Q: What does HSE give for the point defect Os$_{Ga}$ in wurtzite GaN (P6$_3$mc) (net spin 0 μB at charge +1 and 1 μB at charge 0) (remark: such values missed their lab check)?
A: The relaxation energy (charge +1, from the geometry of charge 0) is 0.68 eV, the Huang Rhys factor (charge +1, from the geometry of charge 0) is 22, the effective phonon energy (charge +1, along the +1/0 configuration coordinate) is 26 meV, the relaxation energy (charge 0, from the geometry of charge +1) is 0.60 eV, the Huang Rhys factor (charge 0, from the geometry of charge +1) is 19 and the effective phonon energy (charge 0, along the +1/0 configuration coordinate) is 26 meV.